crystal	space group	system	method	remark	result
Mo(110) with half a monolayer of O adsorbed at three-fold hollows in a (2×1) pattern	-	B atom (bonded to 4 H and B; 1.9 Å above the adsorbate-free surface's top heavy atom) of intact adsorbed B2H6, coverage 0.89 per nm²	r2SCAN on r2SCAN+rVV10 geometries	at best metastable, as a reacted form is lower	Bader charge on B in the ground state 1.82 e; Bader charge on B in the core-hole state, including the charge of the hole -0.17 e; adsorbate's uptake of Bader electrons in response to core ionisation (overstates the charge transfer) 0.68
low-cristobalite SiO2 (101) facet terminated by single silanols at 4.9/nm²	-	B atom (in B2H5; bonded to 4 H and B) of the adsorbed product of the step O-H* + B2H6 → O-B2H5* + H2, coverage 0.61 per nm²	r2SCAN on r2SCAN+rVV10 geometries	the product may have lower forms	Bader charge on B in the ground state 1.80 e; Bader charge on B in the core-hole state, including the charge of the hole -0.14 e; adsorbate's uptake of Bader electrons in response to core ionisation (overstates the charge transfer) 0.15
gallium nitride GaN	No. 186	substitutional B on the Ga site at the (10-10) IDB*, charge 0	DFT (r2SCAN)	-	Q_Bader(B), site nearest the fault plane 2.20 e; nearest-neighbor distance of B on the site nearest the fault plane 1.647 angstrom; net atomic charge of B from Bader analysis, far from the fault 2.19 e; B nearest-neighbour distance far from the fault plane 1.654 angstrom; relaxation volume far from the fault -13.2 Å3
Pt	No. 225	B at a vacancy trap site, B next to 5 Pt	DFT (r2SCAN)	run without spin, though r2SCAN would give the crystal moments	net Bader charge of boron 0.74 e; V_Bader(B) 5.8 Å3
OsAl intermetallic	No. 221	boron trapped by the osmium vacancy, B next to 7 Os and 1 Al, one Al atom moved from its own site to a site of Os	DFT (r2SCAN)	-	net Bader charge of boron -0.08 e; V_Bader(B) 8.1 Å3
h-BN	P63/mmc	vacancy of B, at the measured lattice, charge -3, atom: B with 3 N at 1.39 to 1.48 Å, 3.4 Å from the defect	DFT (r2SCAN)	-	ground-state Bader charge of B 2.19 e; change in B Bader charge relative to the perfect crystal -0.03 e
wurtzite AlN	-	V_{Al}–B_{Al}, charge -3, atom: B with 4 N at 1.50 to 1.76 Å, part of the defect	DFT (r2SCAN)	-	ground-state Bader charge of B 2.14 e
TiAl3 intermetallic	No. 139	boron interstitial migration, at the highest saddle for diffusion within the (001) plane, B next to 4 Al and 2 Ti	DFT (r2SCAN)	-	net Bader charge of boron -2.68 e; V_Bader(B) 18.3 Å3